Calculated properties

InGa2Al3Sb6 (Pmm2) by DFT (PBEsol) => directionally averaged hole effective mass (harmonic mean) 0.090 m0, modulus of rigidity (Hill average) 28.16 GPa, Young's modulus E in the Hill approximation 71.41 GPa, ν (Hill average) 0.268, empirical Vickers hardness estimate 4.252 GPa
Y<sub>2</sub>In<sub>2</sub>Se<sub>5</sub>S (Cm, no. 8) by r2SCAN+D3(BJ) => directionally averaged hole effective mass (harmonic mean) 0.516 m0, highest phonon frequency at q = 0 for the cell used in the calculation 284.4 cm⁻¹, ΔH<sub>mix</sub> relative to YInSe<sub>3</sub> (P3m1) and YInS<sub>3</sub> (P3m1) 23.96 meV atom⁻¹
LiCu<sub>2</sub>VSeS<sub>3</sub> (Cm, no. 8) by DFT (r2SCAN) (remark: doubtful) => directionally averaged hole effective mass (harmonic mean) 0.812 m0
Ba<sub>4</sub>BiSbO<sub>8</sub> (Cmmm, no. 65) by rev-vdW-DF2 => directionally averaged hole effective mass (harmonic mean) 1.088 m0
Na<sub>3</sub>NbS<sub>2</sub>Se<sub>2</sub> (Fmm2, no. 42) by DFT (r2SCAN) => directionally averaged hole effective mass (harmonic mean) 0.773 m0
Ca<sub>2</sub>Li<sub>2</sub>SeTeF<sub>2</sub> (P4mm, no. 99) by vdW-DF3-opt2 (remark: doubtful) => directionally averaged hole effective mass (harmonic mean) 0.631 m0
Cs4BeAs2 (R-3m) by DFT (r2SCAN) => directionally averaged hole effective mass (harmonic mean) 1.304 m0
Zr3Pt3Ge2C (I-4m2) by DFT-LDA => directionally averaged hole effective mass (harmonic mean) 0.323 m0
Pb<sub>2</sub>HfSnO<sub>6</sub> (R3, no. 146) by rMGGAC => directionally averaged hole effective mass (harmonic mean) 0.721 m0
BeZnI4 (I222) by rVV10 => directionally averaged hole effective mass (harmonic mean) 0.609 m0, modulus of rigidity (Hill average) 5.47 GPa, Young's modulus E in the Hill approximation 14.25 GPa, ν (Hill average) 0.302
NaICl (P1) by DFT (r2SCAN) => directionally averaged hole effective mass (harmonic mean) 0.979 m0, modulus of rigidity (Hill average) 5.21 GPa, Young's modulus E in the Hill approximation 13.83 GPa, ν (Hill average) 0.326, polycrystalline longitudinal elastic wave velocity v<sub>l</sub> 2.534 km s⁻¹
ZnTl<sub>2</sub>Cl<sub>2</sub> (I4/mmm, no. 139) by DFT-LDA (remark: doubtful) => directionally averaged hole effective mass (harmonic mean) 2.059 m0
Ca<sub>3</sub>PbS<sub>4</sub> (P4/mmm, no. 123) by DFT-LDA => directionally averaged hole effective mass (harmonic mean) 0.137 m0, modulus of rigidity (Hill average) 41.03 GPa, Young's modulus E in the Hill approximation 102.0 GPa, ν (Hill average) 0.243, polycrystalline longitudinal elastic wave velocity v<sub>l</sub> 5.383 km s⁻¹
Cu<sub>2</sub>CdSiSe<sub>4</sub> (I-42m, no. 121) by HLE17 => directionally averaged hole effective mass (harmonic mean) 0.443 m0
SnGeS<sub>3</sub> (R-3, no. 148) by r2SCAN+rVV10 (remark: doubtful: it relaxed to a cell whose proportions differ from the given one's by over 8%) => directionally averaged hole effective mass (harmonic mean) 0.663 m0, modulus of rigidity (Hill average) 15.59 GPa, Young's modulus E in the Hill approximation 39.96 GPa, elastic stiffness c11 100.3 GPa, elastic stiffness c12 46.62 GPa
Cu3VS2Te2 (Cmm2) by DFT-LDA => directionally averaged hole effective mass (harmonic mean) 0.449 m0
Gd<sub>2</sub>In<sub>2</sub>Se<sub>5</sub>S (Cm, no. 8) by r2SCAN+D3(BJ) => directionally averaged hole effective mass (harmonic mean) 0.449 m0, modulus of rigidity (Hill average) 16.55 GPa, Young's modulus E in the Hill approximation 42.96 GPa, maximum local spin moment 7.013 μ_B, ν (Hill average) 0.297
CaGa<sub>2</sub>O<sub>4</sub> (Cmcm, no. 63) by TASK => directionally averaged hole effective mass (harmonic mean) 1.373 m0
MgZn7SSe7 (P3m1) by WC => directionally averaged hole effective mass (harmonic mean) 0.352 m0
KLi<sub>2</sub>SbSe<sub>4</sub> (I-42m, no. 121) by r2SCAN+D3(BJ) => directionally averaged hole effective mass (harmonic mean) 1.138 m0
Ga<sub>2</sub>Al<sub>2</sub>PSb<sub>3</sub> (Fmm2, no. 42) by DFT (r2SCAN) => directionally averaged hole effective mass (harmonic mean) 0.174 m0, highest phonon frequency at q = 0 for the cell used in the calculation 395.9 cm⁻¹
Rb<sub>2</sub>KTeH (P4/mmm, no. 123) by DFT (r2SCAN) => directionally averaged hole effective mass (harmonic mean) 0.842 m0
NaLiZnTe<sub>2</sub> (P3m1, no. 156) by mBJ+SOC => directionally averaged hole effective mass (harmonic mean) 0.539 m0
CuCdScS3 (Cm) by DFT (r2SCAN) (remark: doubtful) => directionally averaged hole effective mass (harmonic mean) 1.604 m0